formula & space group & case & lab value & theory & remark & mean electron mass [electron masses] \\
\hline
orthorhombic CaMgSn$_{2}$O$_{6}$ & Pmn2$_{1}$, no. 31 & - & - & mBJ & - & 0.41 \\
rhombohedral Ga$_{2}$B$_{2}$P$_{3}$Sb & R3m, no. 160 & +1.5% biaxial strain in the (0001) plane & - & TASK & - & 0.20 \\
2H-LiTaS$_{2}$ & - & -1.5% uniaxial strain along [1-100] & - & PBEsol & doubtful & 0.45 \\
orthorhombic SnO & Pmn2$_{1}$, no. 31 & - & - & r2SCAN+D3(BJ) & - & 0.35 \\
Tl2Ga2S3Se & R3m & - & - & HSE06+D3(BJ) & - & 0.13 \\
tetragonal Ba$_{3}$Sc$_{2}$Cu$_{2}$O$_{5}$S$_{2}$ & I4/mmm, no. 139 & +0.5% biaxial strain in the (110) plane & - & PBEsol & - & 0.46 \\
monoclinic TlAlPAs & Cm, no. 8 & - & - & r2SCAN & - & 0.07 \\
monoclinic SiSSe & P2$_{1}$/c, no. 14 & +2% uniaxial strain along [001], other dimensions held & - & r2SCAN+D3(BJ) & - & 0.73 \\
monoclinic Sc$_{2}$C$_{2}$N$_{4}$O & C2/c, no. 15 & - & - & PBEsol & - & 1.93 \\
monoclinic CaInI$_{3}$ & P2$_{1}$/m, no. 11 & - & - & r2SCAN+rVV10 & - & 0.67 \\
monoclinic Ag$_{3}$HfF$_{7}$ & Cm, no. 8 & - & - & r2SCAN & - & 0.66 \\
triclinic C$_{4}$H$_{4}$Cl$_{2}$ & P$\bar{1}$, no. 2 & at 4.5 GPa & - & r2SCAN+D3(BJ) & - & 0.78 \\
tetragonal Rb$_{2}$NiCl$_{5}$ & I4mm, no. 107 & - & - & HISS & - & 2.13 \\
tetragonal ordered Hg$_{0.2}$Zn$_{0.8}$S & I$\bar{4}$, no. 82 & - & - & r2SCAN & - & 0.18 \\
monoclinic C$_{5}$H$_{8}$Te$_{3}$ & C2/c, no. 15 & - & - & LDA & - & 0.97 \\
trigonal B$_{3}$P$_{2}$As & P3m1, no. 156 & - & - & r2SCAN & - & 0.30 \\
orthorhombic ordered MgS$_{0.2}$Se$_{0.8}$ & Immm, no. 71 & - & - & TASK & doubtful & 0.34 \\
Mg2CuAlTe4 & I-42m & - & - & r2SCAN & - & 0.18 \\
monoclinic ordered GaSe$_{0.5}$S$_{0.5}$ & P2/m, no. 10 & -0.5% uniaxial strain along [010] & - & PBEsol & - & 0.36 \\
rhombohedral YSc$_{2}$In$_{2}$N$_{5}$ & R3m, no. 160 & +1.5% uniaxial strain along [0001], other dimensions held & - & PBEsol & - & 0.34 \\
GeBi4Se7 & P-3m1 & - & - & LDA & - & 0.13 \\
rhombohedral Zn$_{4}$Mg$_{3}$Se$_{3}$Te$_{4}$ & R3m, no. 160 & - & - & r2SCAN & - & 0.16 \\
YAlTa2O8 & P2 & - & - & PBEsol & - & 1.99 \\
rhombohedral LaNa$_{3}$Se$_{3}$ & R$\bar{3}$, no. 148 & - & - & vdW-DF-C09 & - & 0.34 \\
orthorhombic perovskite BaTiO$_{3}$ & - & +1.5% shear strain between [010] and [100] & unstrained BaTiO3 (P4mm): electron mass 6.5 m_e & mTASK & - & 0.87 \\
tetragonal Ca$_{4}$BiS$_{2}$Cl & I4/mmm, no. 139 & - & - & PBEsol & doubtful & 0.40 \\
rhombohedral ordered Cd$_{0.2}$Hg$_{0.4}$Zn$_{0.4}$S & R3m, no. 160 & at 4 GPa & - & r2SCAN & - & 0.12 \\
cubic CaZrIrAl & F$\bar{4}$3m, no. 216 & - & - & HSE06 & doubtful & 0.32 \\
rhombohedral ordered Ga$_{0.6}$Al$_{0.4}$P$_{0.8}$As$_{0.2}$ & R3m, no. 160 & on the lattice of In3Al2P4As & - & SOGGA11 & - & 0.06 \\
zinc-blende BeTe & - & -1.2% uniaxial strain along [110] & - & GAM & doubtful & 0.41 \\
cubic Sr$_{3}$WO$_{6}$ & Fm$\bar{3}$m, no. 225 & on the lattice of Ba3WO6 & - & PBEsol & - & 0.79 \\
moganite (SiO$_{2}$) & C2/c, no. 15 & - & SiO2 (amorphous): electron mass 0.5 m_e (film, tunnelling effective mass, thermally grown thin oxide, Fowler-Nordheim tunnelling) & MGGAC & - & 0.50 \\